The initial uptake of HfCl4 after the inhibitor N,N-dimethylaniline (100 Pa; a layer with a one-molecule gap in each cell wherever it stays) on Ru(0001) (clean) vs. a-HfO$_{2}$ (6.7 OH nm⁻²) (p$_{precursor}$ = 10 Pa) was studied in transition-state theory on optB88-vdW//r2SCAN+rVV10 (no better than guessing on published processes) (remark: r2SCAN+rVV10 missed its lab check on sticking probabilities; first steps on ideal surfaces, not a film's selectivity; one patch of a glass that a learned potential made; this approach missed its lab check on selectivity; uptake on HfO2 may be too high; uptake on Ru(0001) may be too high), where its log10 of the uptake rate ratio of Ru(0001) to HfO$_{2}$ at 150 °C equals 0.0, its log10 of the uptake rate ratio of Ru(0001) to HfO$_{2}$ at 250 °C equals 0.0 and its log10 of the uptake rate ratio of Ru(0001) to HfO$_{2}$ at 350 °C equals 0.0.